First-principles data

- [RhCl(PF3)2]2 + B2H6 thermal ALD of Rh on an Rh(111) substrate, doses: 10 Pa for 2 s then 100 Pa for 10 s, with 5 s purges: a mean-field microkinetic model on r2SCAN+rVV10//rev-vdW-DF2 (worse than guessing on published processes) (remark: this model missed its lab check; saturation is unsure, as dense layers rebuild the surface; the slab's lower magnetic state isn't used; unlimited, CVD-like growth from an endless supply of gas) net growth per cycle of rhodium at a deposition temperature of 200 °C 30 atoms/nm²